First-principles data

Q: What does HSE06 give for an added C atom (bonded to 2 O at 1.26 to 1.30 Å and 1 Si at 1.90 Å; 1.9 Å into the amorphous SiO2 from the interface at the C face (000-1) of 4H-SiC) at interstitial C (charge +2; 1.9 Å into the amorphous SiO2 from the interface at the C face (000-1) of 4H-SiC) in a stack of 4H-SiC with SiO$_2$ films on its polar faces (remark: one small model of the interface)?
A: The q_C (IAO, ground state) is 0.35 e.